We ran r2SCAN on PdCo3Cu2Se8 [No. 160] and found that its Se 4p orbital occupancy per atom is 4.4 and its barycentre of the filled part of the Se 4p band referenced to the Fermi energy is -3.83 eV. We ran r2SCAN on LaSb5O12 [No. 166] and found that its La 5d orbital occupancy per atom is 1.0, its barycentre of the filled part of the La 5d band referenced to the valence band edge E_v is -2.49 eV, its La 4f orbital occupancy per atom is 0.2, its barycentre of the filled part of the La 4f band referenced to the valence band edge E_v is -1.60 eV, its Sb 5s orbital occupancy per atom is 1.0 and its barycentre of the filled part of the Sb 5s band referenced to the valence band edge E_v is -6.39 eV. We ran r2SCAN on Ga4RhRu2La [No. 166] and found that its La 5d orbital occupancy per atom is 2.1, its barycentre of the filled part of the La 5d band referenced to the Fermi energy is -1.94 eV, its La 4f orbital occupancy per atom is 0.1, its barycentre of the filled part of the La 4f band referenced to the Fermi energy is -1.46 eV, its Ru 4d orbital occupancy per atom is 7.5 and its barycentre of the filled part of the Ru 4d band referenced to the Fermi energy is -1.92 eV. We ran r2SCAN+rVV10 on C4H8Cl2O [No. 15] and found that its C 2p orbital occupancy per atom is 2.8, its barycentre of the filled part of the C 2p band referenced to the valence band edge E_v is -4.85 eV, its H 1s orbital occupancy per atom is 0.6, its barycentre of the filled part of the H 1s band referenced to the valence band edge E_v is -4.80 eV, its O 2p orbital occupancy per atom is 4.6 and its barycentre of the filled part of the O 2p band referenced to the valence band edge E_v is -3.12 eV. When Sc6Sb2TeSe3 [No. 12] is calculated with r2SCAN, the Sc 3d orbital occupancy per atom is 1.9, the barycentre of the filled part of the Sc 3d band referenced to the Fermi energy is -2.94 eV, the Sb 5s orbital occupancy per atom is 1.6, the barycentre of the filled part of the Sb 5s band referenced to the Fermi energy is -10.03 eV, the Sb 5p orbital occupancy per atom is 4.0 and the barycentre of the filled part of the Sb 5p band referenced to the Fermi energy is -3.04 eV. When InNiMg3 [No. 51] is calculated with r2SCAN, the Ni 3d orbital occupancy per atom is 9.2, the barycentre of the filled part of the Ni 3d band referenced to the Fermi energy is -1.61 eV, the In 5s orbital occupancy per atom is 1.5, the barycentre of the filled part of the In 5s band referenced to the Fermi energy is -5.75 eV, the In 5p orbital occupancy per atom is 3.2 and the barycentre of the filled part of the In 5p band referenced to the Fermi energy is -2.95 eV. When C19H16AuClN2 [No. 9] is calculated with r2SCAN+rVV10, the N 2p orbital occupancy per atom is 3.0, the barycentre of the filled part of the N 2p band referenced to the valence band edge E_v is -5.97 eV, the H 1s orbital occupancy per atom is 0.7, the barycentre of the filled part of the H 1s band referenced to the valence band edge E_v is -5.85 eV, the Au 5d orbital occupancy per atom is 9.5 and the barycentre of the filled part of the Au 5d band referenced to the valence band edge E_v is -2.08 eV. We ran r2SCAN+rVV10 on HgTl2O2 [No. 14] and found that its O 2p orbital occupancy per atom is 5.0 and its barycentre of the filled part of the O 2p band referenced to the valence band edge E_v is -2.66 eV. When VZnP2O7 [No. 2] is calculated with r2SCAN+U, the Zn 3d orbital occupancy per atom is 10, the barycentre of the filled part of the Zn 3d band referenced to the valence band edge E_v is -7.40 eV, the V 3d orbital occupancy per atom is 3.4, the barycentre of the filled part of the V 3d band referenced to the valence band edge E_v is -0.83 eV, the P 3p orbital occupancy per atom is 1.0 and the barycentre of the filled part of the P 3p band referenced to the valence band edge E_v is -8.16 eV. We ran r2SCAN+U on VCrO3 [No. 1] and found that its Cr 3d orbital occupancy per atom is 4.1, its barycentre of the filled part of the Cr 3d band referenced to the valence band edge E_v is -3.19 eV, its V 3d orbital occupancy per atom is 3.1, its barycentre of the filled part of the V 3d band referenced to the valence band edge E_v is -2.51 eV, its O 2p orbital occupancy per atom is 5.0 and its barycentre of the filled part of the O 2p band referenced to the valence band edge E_v is -4.67 eV. When Al2Ti3 [No. 166] is calculated with r2SCAN, the Ti 3d orbital occupancy per atom is 2.9, the barycentre of the filled part of the Ti 3d band referenced to the Fermi energy is -1.41 eV, the Al 3p orbital occupancy per atom is 2.5 and the barycentre of the filled part of the Al 3p band referenced to the Fermi energy is -2.71 eV. When K4H5PO16S3 [No. 1] is calculated with r2SCAN, the K 3p orbital occupancy per atom is 6.0, the barycentre of the filled part of the K 3p band referenced to the valence band edge E_v is -10.77 eV, the H 1s orbital occupancy per atom is 0.4, the barycentre of the filled part of the H 1s band referenced to the valence band edge E_v is -8.22 eV, the P 3p orbital occupancy per atom is 1.1 and the barycentre of the filled part of the P 3p band referenced to the valence band edge E_v is -6.02 eV. We ran r2SCAN on Au3Ho [No. 59] and found that its Ho 5d orbital occupancy per atom is 2.3, its barycentre of the filled part of the Ho 5d band referenced to the Fermi energy is -3.28 eV, its Au 5d orbital occupancy per atom is 9.6 and its barycentre of the filled part of the Au 5d band referenced to the Fermi energy is -4.67 eV. We ran r2SCAN on Ag2EuBaSe2F2 [No. 99] and found that its Ag 4d orbital occupancy per atom is 9.9, its barycentre of the filled part of the Ag 4d band referenced to the Fermi energy is -5.37 eV, its Ba 5p orbital occupancy per atom is 5.9, its barycentre of the filled part of the Ba 5p band referenced to the Fermi energy is -14.20 eV, its Eu 5d orbital occupancy per atom is 0.8 and its barycentre of the filled part of the Eu 5d band referenced to the Fermi energy is -5.49 eV. When Zn8Au2Co [No. 71] is calculated with r2SCAN, the Co 3d orbital occupancy per atom is 8.1, the barycentre of the filled part of the Co 3d band referenced to the Fermi energy is -2.16 eV, the Au 5d orbital occupancy per atom is 9.8, the barycentre of the filled part of the Au 5d band referenced to the Fermi energy is -5.57 eV, the Zn 3d orbital occupancy per atom is 10 and the barycentre of the filled part of the Zn 3d band referenced to the Fermi energy is -7.83 eV. When Ag3Te2Cl2 [C2/m] is calculated with r2SCAN+rVV10, the Ag 4d orbital occupancy per atom is 9.8, the barycentre of the filled part of the Ag 4d band referenced to the Fermi energy is -3.68 eV, the Te 5s orbital occupancy per atom is 1.9, the barycentre of the filled part of the Te 5s band referenced to the Fermi energy is -11.48 eV, the Te 5p orbital occupancy per atom is 4.3 and the barycentre of the filled part of the Te 5p band referenced to the Fermi energy is -3.05 eV.